amorphous Ca7Zr2La / r2SCAN meta-GGA (remark: a learned potential made the glass; the alloy has partly unmixed; some cells are partly ordered; this method failed its lab check) / κ_total(600 K) 11.2 W/mK
amorphous Al61Ti39 oxide / r2SCAN with HSE06's shift (remark: a learned potential made the glass) / calculated Tauc gap 4.297 eV / index of refraction (n) for 633 nm light 1.991
amorphous Ta16Ti6.4Ge6.1Hf2.1O69.3 / r2SCAN+rVV10 (remark: a learned potential made the glass) / κ_min (Cahill-Pohl, 300 K) 0.81 W/mK / Cahill–Pohl κ_min(T → ∞) 0.88 W/mK / compressional wave velocity 4.30 km/s / transverse sound velocity v_t 2.33 km/s
amorphous IGO (In:Ga = 80:20) / r2SCAN+rVV10 (remark: a learned potential made the glass) / high-frequency dielectric constant ε_∞ 4.36 / ε_s 18.7
amorphous HfO2, Cr on Hf's site, mean over sites / HSE06 hybrid DFT (remark: this method missed its lab check; a learned potential made the glass) / vertical charge transition level above the VBM, charge -1 to 0 0.54 eV / vertical transition level (-1 → 0), depth below the conduction band minimum 5.07 eV / vertical charge transition level above the VBM, charge -1 to -2 5.46 eV / vertical transition level (-1 → -2), depth below the conduction band minimum 0.16 eV / vertical charge transition level above the VBM, charge -2 to -1 2.17 eV / vertical transition level (-2 → -1), depth below the conduction band minimum 3.45 eV
amorphous Si42Hf32Ge26 oxide / r2SCAN+rVV10 (remark: a learned potential made the glass; the cells have voids; this method failed its lab check; its conductivities tend to be low) / thermal conductivity (Allen-Feldman, 300 K) 0.563 W/mK / D_th at 300 K 0.290 mm²/s
amorphous ZnSnO3, Hf on Sn's site, mean over sites / HSE06 hybrid DFT (remark: this method missed its lab check; a learned potential made the glass; only 2 of 6 sites gave a value) / vertical charge transition level above the VBM, charge 0 to +1 -0.24 eV / vertical transition level (0 → +1), depth below the conduction band minimum 2.71 eV
amorphous Zr11Si10.3Ti6.3Hf5.7O66.7 / r2SCAN+rVV10 (remark: a learned potential made the glass; this method failed its lab check; its conductivities tend to be low) / κ_AF(100 K) 0.392 W/mK / κ_AF(150 K) 0.555 W/mK / κ_AF(200 K) 0.675 W/mK / κ_AF(250 K) 0.762 W/mK / κ_AF(400 K) 0.910 W/mK / κ_AF(500 K) 0.959 W/mK